Simulation summary

clean Mo(110), surface Mo atom (bonded to 10 Mo, and to O and N of the adsorbate; level with the adsorbate-free surface's top heavy atom) beside intact adsorbed NO, θ = 0.89 nm⁻²
functional: r²SCAN ΔSCF on r²SCAN+rVV10 geometries
Mo 3d5/2 BE (vs. E_F, one-point calibration to experiment): 228.05 eV
Mo 3d5/2 binding energy shift relative to the substrate peak: 0.15 eV
initial-state term of ΔE_B(Mo 3d5/2) relative to the substrate line: 0.27 eV
final-state component of the Mo 3d5/2 CLS (referenced to the substrate line): -0.12 eV